tetragonal SrMgZnSi₂ (P4₂/mmc, tetragonal) by PET-OMat-S (machine-learned potential) => VRH shear modulus G 35.69 GPa, VRH Young's modulus 87.16 GPa, elastic modulus C11 97.74 GPa, elastic modulus C12 21.85 GPa, elastic modulus C13 29.90 GPa, elastic modulus C33 112.0 GPa
orthorhombic ordered Co₂Si₀.₅Ge₀.₅ (Pmn2₁, orthorhombic) by SevenNet-0 (machine-learned potential) => VRH shear modulus G 54.01 GPa, VRH Young's modulus 147.1 GPa, Poisson's ratio (Voigt–Reuss–Hill average) 0.362, polycrystalline longitudinal sound velocity 5.478 km/s, polycrystalline shear wave velocity 2.550 km/s, θD from elastic constants 382.0 K
rhombohedral NiCu₆ (R3̄, rhombohedral) by GFN1-xTB (tight binding) => VRH shear modulus G 19.73 GPa, VRH Young's modulus 54.40 GPa, elastic modulus C11 105.3 GPa, elastic modulus C12 61.57 GPa, elastic modulus C13 57.52 GPa, elastic modulus C33 110.4 GPa
cubic LiTiRhPb (F4̄3m, cubic), same cell size and shape as LiZrRhPb by optB88-vdW => VRH shear modulus G 19.47 GPa, VRH Young's modulus 53.76 GPa, elastic modulus C11 100.5 GPa, elastic modulus C12 62.27 GPa, elastic modulus C44 19.71 GPa
AgNi (P4/mmm) by EAM (force field) => VRH shear modulus G 37.52 GPa, VRH Young's modulus 102.5 GPa, elastic modulus C11 188.4 GPa, elastic modulus C12 80.05 GPa, elastic modulus C13 115.0 GPa, elastic modulus C33 147.2 GPa
La2PtBi2 (P63/mmc) by SevenNet-l3i5 (machine-learned potential) => VRH shear modulus G 16.61 GPa, VRH Young's modulus 45.98 GPa, elastic modulus C11 102.9 GPa, elastic modulus C12 82.64 GPa, elastic modulus C13 50.14 GPa, elastic modulus C33 65.44 GPa
trigonal ZnMg₅Se₄Te₂ (P3m1, trigonal) by PBEsol => VRH shear modulus G 14.38 GPa, VRH Young's modulus 38.99 GPa, elastic modulus C11 64.57 GPa, elastic modulus C12 36.12 GPa, elastic modulus C13 32.13 GPa
tetragonal CsRb₂TcO₄ (I4̄, tetragonal) by PBEsol => VRH shear modulus G 9.77 GPa, VRH Young's modulus 26.24 GPa, elastic modulus C11 62.53 GPa, elastic modulus C12 22.93 GPa, elastic modulus C13 23.74 GPa
Co2Cu5 (R-3m) by EAM (force field) => VRH shear modulus G 53.41 GPa, VRH Young's modulus 142.1 GPa, elastic modulus C11 238.8 GPa, elastic modulus C12 105.1 GPa, elastic modulus C13 81.60 GPa, elastic modulus C33 242.4 GPa
tetragonal BeZn₄Te₅ (I4̄, tetragonal) by PET-MAD-S 1.6 (machine-learned potential) => VRH shear modulus G 26.70 GPa, VRH Young's modulus 67.81 GPa, elastic modulus C11 78.50 GPa, elastic modulus C12 30.63 GPa, elastic modulus C13 37.73 GPa, elastic modulus C33 72.29 GPa
hexagonal AgCu₅ (P6̄2m, hexagonal) by EAM (force field) => VRH shear modulus G 19.14 GPa, VRH Young's modulus 54.41 GPa, elastic modulus C11 129.7 GPa, elastic modulus C12 109.1 GPa, elastic modulus C13 86.47 GPa, elastic modulus C33 235.3 GPa
monoclinic Co₄Pd₃Ni₂ (C2/m, monoclinic) by EAM (force field) => VRH shear modulus G 53.32 GPa, VRH Young's modulus 144.8 GPa, Poisson's ratio (Voigt–Reuss–Hill average) 0.358, polycrystalline longitudinal sound velocity 4.926 km/s, polycrystalline shear wave velocity 2.319 km/s, θD from elastic constants 334.7 K
cubic KSrHgSb (P4̄3m, cubic) by PET-OMat-S+D3(BJ) (machine-learned potential) => VRH shear modulus G 20.13 GPa, VRH Young's modulus 47.65 GPa, elastic modulus C11 52.68 GPa, elastic modulus C12 11.33 GPa, elastic modulus C44 19.77 GPa, Poisson's ratio (Voigt–Reuss–Hill average) 0.184
B2Al3AsSb4 (Cm) by PET-OMat-S+D3(BJ) (machine-learned potential) => VRH shear modulus G 36.70 GPa, VRH Young's modulus 93.70 GPa, Poisson's ratio (Voigt–Reuss–Hill average) 0.277, HV (empirical estimate) 5.542 GPa, polycrystalline longitudinal sound velocity 5.000 km/s, polycrystalline shear wave velocity 2.779 km/s
cubic LiSbF₆ (Fm3̄m, cubic) by PBEsol => VRH shear modulus G 16.33 GPa, VRH Young's modulus 41.97 GPa, elastic modulus C11 60.81 GPa, elastic modulus C12 18.37 GPa, elastic modulus C44 13.70 GPa
tetragonal Pt₂AgCu₃ (P4/mmm, tetragonal) by EAM (force field) => VRH shear modulus G 49.36 GPa, VRH Young's modulus 133.3 GPa, elastic modulus C11 227.3 GPa, elastic modulus C12 90.26 GPa, elastic modulus C13 131.2 GPa, elastic modulus C33 178.2 GPa